Calculated properties

When Rb3BiU3Se8 (R-3m) is calculated with r²SCAN+rVV10, the enthalpy of formation is -1.44 eV atom⁻¹. We ran r²SCAN+rVV10 on stibioclaudetite (SbAsO3) and found that its electron band mass is 1.00 mₑ. We ran r²SCAN on TiVCr intermetallic (Amm2) and found that its highest spin moment in any atom-centred sphere is 0.99 Bohr magnetons. We ran r²SCAN+rVV10 on the strontium selenide SrSe2 (I4/mcm) and found that its n-type DOS effective mass is 1.8 mₑ, its 300 K effective density of conduction-band states N_C is 6.2e+19 cm⁻³, its splitting between the lowest and second-lowest conduction bands is 0.73 eV, its m_h* is 0.48 mₑ, its hole DOS mass m_dh is 0.61 mₑ and its effective density of states at the valence band edge at 300 K is 1.2e+19 cm⁻³. We ran r²SCAN on Rh5PdAl6 intermetallic (Immm) and found that its volume-normalized absorption cross section of a small nanosphere in water (400–700 nm) is 22 μm²/μm³ and its volume-normalized absorption cross section of a small nanosphere in water (700–1350 nm) is 7.8 μm²/μm³. When ThCoBN (P4/nmm) is calculated with r²SCAN, the electron occupation of the 2p subshell per boron atom is 2.2, the boron 2p band centre (filled states only, Fermi level at zero) is -4.25 eV, the electron occupation of the 2p subshell per nitrogen atom is 3.9 and the nitrogen 2p band centre (filled states only, Fermi level at zero) is -4.71 eV. When RbU(SO4)2 (P63/mmc) is calculated with r²SCAN+U, the spontaneous magnetization is 0.20 T. We ran r²SCAN on ordered Ba0.8Sr0.2Mg (P4/mmm) and found that its volume-normalized absorption cross section of a small nanosphere in water (400–700 nm) is 29 μm²/μm³ and its volume-normalized absorption cross section of a small nanosphere in water (700–1350 nm) is 11 μm²/μm³. We ran r²SCAN+rVV10 on Ba6PSe2I3 (C2/m) and found that its mean Bader charge on barium atoms is 1.30 e, its mean Bader charge on phosphorus atoms is -2.00 e, its mean Bader charge on selenium atoms is -1.53 e and its mean Bader charge on iodine atoms is -0.90 e. When Pd6CuAu intermetallic (P4/mmm) is calculated with r²SCAN, the volume dependence of the magnetic moment, ∂ln m/∂ln V is 12.6 and the incompressibility K is 176 GPa. When the rubidium protactinium arsenide RbPaAs2 (R-3m) is calculated with r²SCAN+rVV10, the mean Bader charge on rubidium atoms is 0.75 e, the mean Bader charge on protactinium atoms is 1.91 e and the mean Bader charge on arsenic atoms is -1.33 e. We ran r²SCAN on the cerium plutonium nitride Ce4PuN5 (I4/mmm) and found that its D(E_F) with spin-orbit interaction is 0.95 per eV per atom. We ran r²SCAN+rVV10 on the cesium sodium protactinium sulfide CsNaPaS3 (P21/m) and found that its formation energy relative to the convex hull is 70 meV per atom, its cohesion energy is 4.68 eV atom⁻¹, its ρ_calc is 4.31 g/cm^3 and its energy of formation including the spin-orbit interaction is -1.674 eV atom⁻¹. We ran r²SCAN+U on the titanium vanadium oxide TiVO4 (P21/c) and found that its enthalpy of formation is -2.86 eV atom⁻¹. We ran r²SCAN+rVV10 on Nb4P2S21 (C2) and found that its m*_h,∥c is 3.2 mₑ and its hole effective mass along the b axis is 7.8 mₑ. We ran r²SCAN shifted to the HSE06 gap on the gallium chromium titanium selenide GaCrTi3Se8 (R3m) and found that its RI (long-wavelength limit) is 3.25, its ion-clamped dielectric constant is 10.5, its RI at 589 nm is 3.55, its birefringence in the long-wavelength limit is 0.111, its birefringence at a wavelength of 589 nm is 0.328 and its photon energy hν at the 1 per micron onset of direct absorption is 1.28 eV. We ran r²SCAN+rVV10 on the indium bromide In7Br9 (Pa-3) and found that its energy separation ΔE to the next valence band is 0.00 eV. When Ru5Ir intermetallic (Cm) is calculated with r²SCAN, the Fermi-level density of states is 0.76 per eV per atom. We ran r²SCAN on SrCu9Ge4 (I4/mcm) and found that its unscreened free-carrier plasma energy ħω_p is 3.40 eV, its lowest bare plasma energy over all polarisations is 3.20 eV, its lowest plasmon excitation energy is 15.55 eV, its Q_LSP (−ε′/ε″) at 633 nm is 0.27, its solar absorptivity of the opaque material is 37 % and its visible transmittance T_vis at a film thickness of 10 nm is 19 %. When Pd5PtCu4 (P4/mmm) is calculated with r²SCAN, the mean atomic volume is 13.6 A^3/atom. We ran r²SCAN on Ba3YB9O18 (P63/m) and found that its n-type DOS effective mass is 0.57 mₑ, its 300 K effective density of conduction-band states N_C is 1.1e+19 cm⁻³, its splitting between the lowest and second-lowest conduction bands is 0.48 eV, its m_h* is 6.2 mₑ, its hole DOS mass m_dh is 11 mₑ and its effective density of states at the valence band edge at 300 K is 8.9e+20 cm⁻³. We ran r²SCAN on the lanthanum palladium tin antimonide LaPd2SnSb (P4/nmm) and found that its width of the photon-energy range with hyperbolic dispersion is 0.00 eV and its mean interband ε″ (800–2500 nm) is 24. When V2MnNiIr2Al2 (P-4m2) is calculated with r²SCAN, the theoretical band-gap energy is 0.00 eV. We ran r²SCAN+rVV10 on the barium scandium antimonide BaScSb (I4/mmm) and found that its mean interband ε″ (800–2500 nm) is 12.